YSc3Al2N6 in P3m1
functional: TPSS
remark: doubtful: it includes the strain energy of another functional's geometry
formation energy: -1.64 eV/atom

SiTi in Cmmm, no. 65
functional: vdW-DF-cx
remark: doubtful: it includes the strain energy of another functional's geometry
formation energy: -0.60 eV/atom
measured: SiTi (Pnma): formation enthalpy = -159 kJ/mol

AlAs3In5P3 in Cm, no. 8
functional: PET-OMAD-S (machine-learned potential)
formation energy: -0.24 eV/atom

WMoO6 in Pm, sheet, 1 layer
functional: SCAN
remark: doubtful: it includes the strain energy of another functional's geometry
formation energy: -2.13 eV/atom

Al3C4O4V3 in Pm, no. 6
functional: PBEsol
remark: doubtful: it includes the strain energy of another functional's geometry
formation energy: -0.99 eV/atom

CdMg2OS3Zn in Pm, no. 6
functional: r2SCAN
remark: doubtful: it includes the strain energy of another functional's geometry
formation energy: -1.46 eV/atom

ordered YSc0.5In0.5N2 in C2/m, no. 12
functional: r2SCAN
remark: doubtful: it includes the strain energy of another functional's geometry
formation energy: -1.51 eV/atom

BaPbS4Sn2 in C2/m, no. 12
functional: PET-OMat-S (machine-learned potential)
formation energy: -0.85 eV/atom

S2Se2SnTi in Pm, no. 6, 2D slab, 1-layer
functional: MACE-MPA-0 (machine-learned potential)
remark: doubtful: it includes the strain energy of another functional's geometry
formation energy: -0.72 eV/atom

ordered CdS0.75Te0.25 in R-3m, no. 166
functional: PBEsol
formation energy: -0.46 eV/atom

AgCuNiSn in Pmn21, no. 31
functional: SevenNet-l3i5 (machine-learned potential)
formation energy: -0.02 eV/atom

CdP2Sn in R3m, no. 160
functional: PBEsol
formation energy: -0.01 eV/atom
measured: CdP2Sn (I-42d): formation enthalpy = -89.8 kJ/mol

MgZnO2 in R-3m
functional: PBE
remark: doubtful: it includes the strain energy of another functional's geometry
formation energy: -2.10 eV/atom

ordered Ta0.5Nb0.5S2 in Cm, no. 8
functional: PET-MAD-S 1.6 (machine-learned potential)
remark: doubtful: it includes the strain energy of another functional's geometry
formation energy: -1.21 eV/atom

BiGa2Se4 in P4/nnc, no. 126
functional: LDA
remark: doubtful: it includes the strain energy of another functional's geometry
formation energy: -0.49 eV/atom

BaZrPI in R3m
functional: PBE
remark: doubtful: it includes the strain energy of another functional's geometry
formation energy: -1.09 eV/atom